Crystal  Space group  Theory  Elastic modulus c<sub>11</sub> [GPa]  Elastic modulus c<sub>12</sub> [GPa]  Elastic modulus c<sub>13</sub> [GPa]  Elastic modulus c<sub>22</sub> [GPa]  Elastic modulus c<sub>23</sub> [GPa]  Elastic modulus c<sub>33</sub> [GPa]
BaMg<sub>9</sub>Al<sub>3</sub>  C2/m, No. 12  r2SCAN  77.8  23.9  23.2  81.2  22.8  85.0